DFT results

Crystal; Space group; Case; Functional; Remark; Result
PdFe; Pm3̄m, No. 221; -; r2SCAN meta-GGA; "not the ground state; without LO-TO splitting"; ω_max(Γ) 182 1/cm
SnCd3Se2Te2; C2/m; +2% biaxial strain in the (001) plane; PET-OMAD-S (machine-learned potential); -; volume 26.1 A^3/atom
CsTiOSe; Pmm2; -; MACE-MPA-0 (machine-learned potential); doubtful: it relaxed to a cell whose proportions differ from the given one's by over 8%; lowest Γ-point phonon frequency excluding acoustic modes (imaginary reported as negative) 48.86 1/cm
Li2PtC2; P-3m1; +1% uniaxial strain along [11-20], other dimensions held; RPBE; -; electronic DOS in a window of about ±0.2 eV centered on the Fermi energy 0.016 states/eV per atom
ordered Ge₀.₃₇₅Si₀.₆₂₅; Cm, No. 8; ε_[100] = +1.5%, uniaxial; DFT (PBEsol); -; "maximum first-shell Si–neighbour separation r_max 2.422 Å; average transverse strain -0.265 %"
ordered Ta₀.₅Nb₀.₅C; P6̄m2, No. 187; -; DFT (PBEsol); -; formation energy from the elements -0.44 eV atom⁻¹
Co2PtCu4; R3m; -3.6% biaxial strain in the (0001) plane; r2SCAN meta-GGA; -; net spin moment 0.55 μB per atom
AgCrSeTe; R3m; at 4 GPa; DFT (PBEsol); -; "electronic DOS in a window of about ±0.2 eV centered on the Fermi energy 0.363 states/eV per atom; average vF 3.533 10⁵ m/s; spin polarization near the Fermi level 71.46 %; maximum atom-resolved spin moment 2.904 μB"
ScTaBe₂Si₂; P3̄m1, No. 164; at a pressure of 4 GPa; DFT (PBE); -; theoretical VBM–CBM gap 0.00 eV
CaCdO2; P4/mmm; -; DFT (PBE); -; lowest Γ-point phonon frequency excluding acoustic modes (imaginary reported as negative) 128.0 1/cm
MgGeN₂; P3m1, No. 156; -; PET-OMat-S (machine-learned potential); -; formation energy from the elements -0.43 eV atom⁻¹
B₄SbN₃; P4̄3m, No. 215; -; DFT (PBE); -; electronic DOS in a window of about ±0.2 eV centered on the Fermi energy 0.080 states/eV per atom
FeSe; P6₃/mmc, No. 194; -; DFT-LDA; -; "electronic DOS in a window of about ±0.2 eV centered on the Fermi energy 1.192 states/eV per atom; average vF 2.504 10⁵ m/s; spin polarization near the Fermi level -41.39 %; maximum atom-resolved spin moment 1.760 μB"
AgCu5Sn2; Pm; -0.75% uniaxial strain along [100]; DFT-LDA; -; "electronic DOS in a window of about ±0.2 eV centered on the Fermi energy 0.260 states/eV per atom; elastic strain energy 0.154 meV per atom; uniaxial tensile stress (negative in compression) -0.417 GPa"
FeAg₂O₂F; C2/m, No. 12; -; PBE+U; -; "cell length a 5.385 Å; lattice parameter b 3.035 Å; lattice parameter c 19.09 Å; lattice parameter β (conventional cell) 97.80 deg"
Pt2Si3C3Sn2; P3m1; -; optB88-vdW; doubtful: it includes the strain energy of another functional's geometry; formation energy from the elements 0.17 eV atom⁻¹